DFT results

Compound; System; Theory; Remark; Result
a-HfO2 slab with 6.7 surface OH per nm²; "reaction [C6H5N]H* + LaCp3 → [C6H5N]La(C5H5)2* + CpH (LaCp3 = tris(cyclopentadienyl)lanthanum) at a full inhibitor layer of aniline (bound by aniline + OH* → C6H6N* + H2O; 4.2 per nm²), less one molecule per cell,, in-plane cell area 1.19 nm², pressure of the gas 10 Pa"; transition-state theory on ωB97M-V//r2SCAN+rVV10; "not checked against measurements; one patch of a glass that a learned potential made; with estimated vibrations"; "log10 of the site-normalized net reaction rate in s⁻¹ at 150 °C, with competing channels neglected -12.0; log10 of the site-normalized net reaction rate in s⁻¹ at 250 °C, with competing channels neglected -9.9; log10 of the site-normalized net reaction rate in s⁻¹ at 350 °C, with competing channels neglected -8.7"
TiN(111) with a full monolayer of O at the next-layer N lattice sites and 1/3 ML H bonded to O; tetrakis(ethylmethylamido)hafnium adsorbed, in-plane cell area 1.62 nm²; r2SCAN+rVV10; not checked against measurements; molecular adsorption energy, E(surface + molecule) − E(surface) − E(molecule) -1.27 eV